Computed values

Neutral antisite Si on the Co sublattice (Si_{Co}) in trigonal CoNi2Si6 [P-3m1, no. 164] (36-atom cell, chemical potentials of the pure elements) was studied in LDA (remark: doubtful: it includes the strain energy of another functional's geometry), where its E_f equals 3.55 eV.
the orthorhombic ZrTiN (100) surface [Pmn21, no. 31] (7.9 Å thick film) was studied in PBEsol (remark: doubtful: it includes the strain energy of another functional's geometry), where its E_surf equals 2.62 J/m^2.